Calculations on orthorhombic Cd3MgSeS3 [Amm2, #38] with r2SCAN yield a harmonic mean of the directional hole effective masses of 0.398 mₑ and a highest zone-center phonon frequency of the computed cell of 309.2 1/cm.
Calculations on YSc5AlN7 [R3m] with r2SCAN+D3(BJ) yield a harmonic mean of the directional hole effective masses of 0.406 mₑ.
With PBEsol, we obtain for hexagonal PbHgSSe [P63mc, #186] a harmonic mean of the directional hole effective masses of 0.524 mₑ.
Calculations on cubic Sr4TeS3 [Pm-3m, #221] with r2SCAN yield a harmonic mean of the directional hole effective masses of 0.468 mₑ, a highest zone-center phonon frequency of the computed cell of 192.9 1/cm and an alloy formation enthalpy from the Fm-3m parent compounds SrS and SrTe of 87.66 meV/atom.
Calculations on Zn3SeTe2 [Imm2] with WC yield a harmonic mean of the directional hole effective masses of 0.186 mₑ.
With r2SCAN+rVV10, we obtain for monoclinic Mg3CaH4N4 [P2, #3] (remark: doubtful) a harmonic mean of the directional hole effective masses of 1.690 mₑ.
Calculations on orthorhombic AgNaLa2Ba2S6 [Amm2, #38] with AM05 yield a harmonic mean of the directional hole effective masses of 0.820 mₑ.
With PBEsol, we obtain for monoclinic SrBa5O2S4 [C2/m, #12] a harmonic mean of the directional hole effective masses of 0.630 mₑ, a VRH shear modulus G of 24.64 GPa, a Hill-averaged Young's modulus of 64.01 GPa, a highest zone-center phonon frequency of the computed cell of 299.4 1/cm, an alloy formation enthalpy from the P-3m1 parent compounds Ba3OS2 and Sr3OS2 of -0.174 meV/atom and a Hill-averaged Poisson ratio of 0.299.